## PtCd5 (P-62m)
GGA-PBEsol results
remark: without LO-TO splitting
highest phonon wavenumber at q = 0 (without LO–TO splitting): 165 1/cm

## zinc thallium selenide (ZnTl$_2$Se$_4$) (#121)
r²SCAN results
remark: without LO-TO splitting
highest phonon wavenumber at q = 0 (without LO–TO splitting): 201 1/cm

## BaCa4Cd (P4/mmm), +3% biaxial strain in the (001) plane
GGA-PBEsol results
remark: without LO-TO splitting
highest phonon wavenumber at q = 0 (without LO–TO splitting): 176 1/cm

## scandium aluminum nitride (Sc$_3$Al$_2$N$_5$) (#166), +2% biaxial strain in the (0001) plane
GGA-PBEsol results
remark: without LO-TO splitting
highest phonon wavenumber at q = 0 (without LO–TO splitting): 706 1/cm

## rubidium thallium tantalum oxide (RbTl$_2$TaO$_4$) (#8)
SevenNet-l3i5 (machine-learned potential) results
remark: without LO-TO splitting
highest phonon wavenumber at q = 0 (without LO–TO splitting): 805 1/cm

## lithium scandium nickel silicide (LiScNiSi) (#216), +1.2% biaxial strain in the (001) plane
r²SCAN results
remark: without LO-TO splitting
highest phonon wavenumber at q = 0 (without LO–TO splitting): 449 1/cm

## Ba-Ca-Li-Zn compound BaCaLi$_2$Zn$_2$ (#164)
HSE results
remark: without LO-TO splitting
highest phonon wavenumber at q = 0 (without LO–TO splitting): 292 1/cm

## Sc-Ti-Nb-In compound Sc$_4$TiNbIn$_6$ (#139)
PET-OMat-S (machine-learned potential) results
remark: without LO-TO splitting
highest phonon wavenumber at q = 0 (without LO–TO splitting): 241 1/cm

## CoSi2N2S2 (C2/m), at 2 GPa
r2SCAN+rVV10 results
remark: without LO-TO splitting
highest phonon wavenumber at q = 0 (without LO–TO splitting): 953 1/cm

## BiCsLi$_4$RbSb (#25), at 2 GPa
HSE results
remark: without LO-TO splitting
highest phonon wavenumber at q = 0 (without LO–TO splitting): 417 1/cm

## Cu-Ag compound CuAg (#164)
PET-OMat-S (machine-learned potential) results
remark: without LO-TO splitting
highest phonon wavenumber at q = 0 (without LO–TO splitting): 218 1/cm

## CH$_5$NO$_2$ (#7), at 4 GPa
PET-MAD-S 1.6+D3(BJ) (machine-learned potential) results
remark: without LO-TO splitting
highest phonon wavenumber at q = 0 (without LO–TO splitting): 3311 1/cm

## Mg$_2$O$_8$P$_2$Sr (#148), on the lattice of BaMg2P2O8
r2SCAN+D4 results
remark: without LO-TO splitting
highest phonon wavenumber at q = 0 (without LO–TO splitting): 1167 1/cm

## Ba9Te2Se (C2/m)
MACE-MPA-0 (machine-learned potential) results
remark: without LO-TO splitting
highest phonon wavenumber at q = 0 (without LO–TO splitting): 110 1/cm

## indium gallium selenide (InGaSe$_2$) (#156), +4.5% shear strain between [11-20] and [0001]
HSE06+D3 results
remark: without LO-TO splitting
highest phonon wavenumber at q = 0 (without LO–TO splitting): 272 1/cm

## Ag$_2$BaS$_2$Se$_2$Sn (#5)
r²SCAN results
remark: without LO-TO splitting
highest phonon wavenumber at q = 0 (without LO–TO splitting): 339 1/cm